Q: What does hybrid DFT (HSE06) give for Ti6HfSiC4 in P-6m2?
A: The calculated bandgap energy is 0.0 eV.

Task: estimate the DFT-PBEsol result for Cr4C5 in I4/m.
Answer: calculated bandgap energy 0.0 eV

Task: estimate the WC result for Ag4PdNiY6 in C2/m.
Answer: calculated bandgap energy 0.0 eV

Q: What does rVV10 give for Sn2HfS3Se3 in P3m1?
A: The calculated bandgap energy is 0.5 eV.

Q: What does HSEsol give for Rb2NaScCl6 in Fm-3m (on the lattice of Rb2NaAlCl6)?
A: The calculated bandgap energy is 5.5 eV.

Q: What does DFT-PBEsol give for V6Mo3MnCr2 in Cmmm?
A: The calculated bandgap energy is 0.0 eV.

Q: What does optB88-vdW give for Cu2SiO3 in Cmc21 ((100) plane strained biaxially by +0.8%)?
A: The calculated bandgap energy is 1.1 eV.

Q: What does GW (G0W0 from HSE06) give for GaIn2Y2N5 in R-3m (-2.25% biaxial strain parallel to (10-10), zero out-of-plane strain)?
A: The calculated bandgap energy is 2.6 eV.

Task: estimate the hybrid DFT (HSE06) result for Ba2Sr2O3 in Cmm2.
Answer: calculated bandgap energy 0.7 eV

When unstrained InN (zincblende, F-43m) is measured, the band gap is 0.61 eV (direct).
Q: What does DFT (LDA) give for InN in F-43m (+2% uniaxial strain along [110], other dimensions held)?
A: The calculated bandgap energy is 0.0 eV.

Q: What does hybrid DFT (HSE06) give for Ni2ZrTi in Amm2 (using the ScZrNi2 cell parameters)?
A: The calculated bandgap energy is 0.0 eV.

Task: estimate the DFT (LDA) result for ZrSnPtS6 in P3m1 (+2.25% shear strain between [11-20] and [1-100]).
Answer: calculated bandgap energy 0.4 eV

Q: What does hybrid DFT (HSE06) give for Zn2Mg3O5 in R-3m?
A: The calculated bandgap energy is 4.7 eV.

Q: What does hybrid DFT (HSE06) give for AuRbCsI in F-43m?
A: The calculated bandgap energy is 3.5 eV.

Task: estimate the DFT-PBEsol result for Li2MgCdSb2 in P-4m2.
Answer: calculated bandgap energy 0.9 eV

Q: What does DFT (r2SCAN) give for SiC3O8 in C2?
A: The calculated bandgap energy is 7.4 eV.

Q: What does mTASK give for Pb5S4Se in C2/m?
A: The calculated bandgap energy is 1.6 eV.

Q: What does hybrid DFT (HSE06) give for Ga3AlLa4 in Cm (+2% biaxial strain parallel to (001), zero out-of-plane strain)?
A: The calculated bandgap energy is 0.0 eV.

Task: estimate the DFT (r2SCAN) result for CdZn4S4Te in R3m.
Answer: calculated bandgap energy 0.6 eV

Q: What does r2SCAN+D3(BJ) give for BaSe2O6 in R3?
A: The calculated bandgap energy is 3.1 eV.

Q: What does HISS give for NbAu3Se3Te in R3m?
A: The calculated bandgap energy is 1.7 eV.

Q: What does HSEsol+SOC give for Zn4Cd3Se7 in R3m?
A: The calculated bandgap energy is 1.5 eV.

Q: What does HSE12 give for Ca2AsPS6 in R3 (+1% biaxial strain parallel to (0001), zero out-of-plane strain)?
A: The calculated bandgap energy is 3.8 eV.

Q: What does DFT-PBEsol give for Sn2Ir2Zn in P-3m1 (using the MgIr2Sn2 cell parameters)?
A: The calculated bandgap energy is 0.0 eV.